DFT results

Compound & Symmetry & System & Functional & Remark & Result \\
\hline
MoV$_5$ & P-3m1, trigonal & biaxial ε$_∥$ = +2.4%, (0001) plane & OFR2 & - & density of states N(E) averaged over approximately E$_F$ ± 0.2 eV 1.377 states/eV per atom; mean in-plane stress (negative in compression) 3.136 GPa \\
PtSiZn & F-43m, cubic & - & DFT-LDA & - & density of states N(E) averaged over approximately E$_F$ ± 0.2 eV 0.376 states/eV per atom; avg. Fermi velocity v$_F$ 10.33 10⁵ m/s \\
Pd$_2$PtSn & P4/mmm, tetragonal & biaxial ε$_∥$ = -1.5%, (001) plane & HISS & doubtful: the average over energy may be far from the value at the Fermi level itself, and can even change the other way & density of states N(E) averaged over approximately E$_F$ ± 0.2 eV 0.197 states/eV per atom \\
CuAgHgSnSe2Te2 & C2 & +1.6% biaxial strain in the (010) plane & GGA-PBEsol & - & density of states N(E) averaged over approximately E$_F$ ± 0.2 eV 0.101 states/eV per atom; strain energy per atom 2.014 meV/atom; mean in-plane stress (negative in compression) 0.690 GPa \\
Co$_2$Mo$_2$NiPt & P4/mmm, tetragonal & at the lattice parameters of Fe$_2$Co$_2$PtNi & r2SCAN meta-GGA & - & density of states N(E) averaged over approximately E$_F$ ± 0.2 eV 0.960 states/eV per atom \\
CaGe$_4$Ir$_4$Sr & Cmmm, orthorhombic & biaxial ε$_∥$ = +1.5%, (001) plane & r2SCAN meta-GGA & - & density of states N(E) averaged over approximately E$_F$ ± 0.2 eV 0.252 states/eV per atom; strain energy per atom 6.205 meV/atom; mean in-plane stress (negative in compression) 3.457 GPa \\
Al4NPAs2 & P-42m & +1% biaxial strain in the (001) plane & GGA-PBEsol & - & density of states N(E) averaged over approximately E$_F$ ± 0.2 eV 0.038 states/eV per atom; strain energy per atom 1.555 meV/atom; mean in-plane stress (negative in compression) 1.349 GPa \\
CGe$_2$PbSi$_2$ & P3m1, trigonal & biaxial ε$_∥$ = +2%, (11-20) plane & r2SCAN meta-GGA & - & density of states N(E) averaged over approximately E$_F$ ± 0.2 eV 0.052 states/eV per atom; strain energy per atom 9.248 meV/atom; mean in-plane stress (negative in compression) 3.529 GPa \\
Al$_2$OY$_6$ & Fm-3m, cubic & - & HSE06 hybrid DFT & doubtful: the average over energy may be far from the value at the Fermi level itself, and can even change the other way & density of states N(E) averaged over approximately E$_F$ ± 0.2 eV 0.681 states/eV per atom \\
AuCaLi & Imm2, orthorhombic & at 1.5 GPa & r2SCAN+SOC & - & density of states N(E) averaged over approximately E$_F$ ± 0.2 eV 0.442 states/eV per atom \\
SrCuGe3 & I4mm & - & DFT-LDA & - & density of states N(E) averaged over approximately E$_F$ ± 0.2 eV 0.226 states/eV per atom \\
MnN$_2$Sn & I-42d, tetragonal & - & LAK & not the ground state & density of states N(E) averaged over approximately E$_F$ ± 0.2 eV 0.041 states/eV per atom; spin polarization ratio near the Fermi energy 86.48 %; highest spin magnetic moment among all atomic sites 4.392 μ_B \\
Zr2TaSi6 & C222 & - & GGA-PBEsol & - & density of states N(E) averaged over approximately E$_F$ ± 0.2 eV 0.282 states/eV per atom; Voigt–Reuss–Hill shear modulus 123.6 GPa; E$_{VRH}$ 294.6 GPa; Poisson's ratio (Voigt–Reuss–Hill average) 0.192; aggregate compressional wave velocity V$_P$ 7.158 km/s; transverse elastic wave velocity in the polycrystal 4.421 km/s \\
AlCo$_2$Si$_2$ & P-3m1, trigonal & biaxial ε$_∥$ = +2%, (0001) plane & r2SCAN meta-GGA & - & density of states N(E) averaged over approximately E$_F$ ± 0.2 eV 0.314 states/eV per atom; strain energy per atom 11.25 meV/atom; mean in-plane stress (negative in compression) 7.178 GPa \\
BRh$_2$ & Pnnm, orthorhombic & - & SG4 & - & density of states N(E) averaged over approximately E$_F$ ± 0.2 eV 0.866 states/eV per atom \\
PtTeY$_2$ & R-3m, rhombohedral & - & HSE06 hybrid DFT & - & density of states N(E) averaged over approximately E$_F$ ± 0.2 eV 0.460 states/eV per atom; avg. Fermi velocity v$_F$ 4.021 10⁵ m/s \\
CdYZn$_4$ & P6/mmm, hexagonal & at the lattice parameters of MgYZn$_4$ & AM05 & - & density of states N(E) averaged over approximately E$_F$ ± 0.2 eV 0.442 states/eV per atom \\
rock-salt NbC & Fm-3m & +0.75% uniaxial strain along [111] & DFT-LDA & - & density of states N(E) averaged over approximately E$_F$ ± 0.2 eV 0.365 states/eV per atom; avg. Fermi velocity v$_F$ 8.031 10⁵ m/s; strain energy per atom 0.830 meV/atom; uniaxial stress (tension positive) 3.366 GPa \\
Sc4As3Se & Cmmm & - & HSE06 hybrid DFT & - & density of states N(E) averaged over approximately E$_F$ ± 0.2 eV 0.198 states/eV per atom \\
gamma'-MoC & P63/mmc & at 4 GPa & HISS & - & density of states N(E) averaged over approximately E$_F$ ± 0.2 eV 0.249 states/eV per atom \\
RuTaW$_4$ & Cmm2, orthorhombic & - & GGA-PBEsol & - & density of states N(E) averaged over approximately E$_F$ ± 0.2 eV 0.819 states/eV per atom; orientationally averaged unscreened plasma frequency 5.166 eV; directionally averaged resistivity–mean free path product 9.862 10⁻¹⁶ Ω m² \\
beta-Ge$_2$Mo & I4/mmm, tetragonal & under +3% shear between [001] and [100] & rVV10 & - & density of states N(E) averaged over approximately E$_F$ ± 0.2 eV 0.306 states/eV per atom; avg. Fermi velocity v$_F$ 3.758 10⁵ m/s; strain energy per atom 5.545 meV/atom; τ 3.756 GPa \\
Sn3C2Si3 & P3m1 & - & WC & - & density of states N(E) averaged over approximately E$_F$ ± 0.2 eV 0.324 states/eV per atom \\
LaCoGa3 & I4mm & - & HSE06 hybrid DFT & - & density of states N(E) averaged over approximately E$_F$ ± 0.2 eV 0.585 states/eV per atom \\